Calculated properties

Q: What does vdW-DF-C09 give for In$_{2}$Ir$_{2}$Ca (space group I4/mmm, no. 139)?
A: The atomic volume is 21.6 Å³/atom.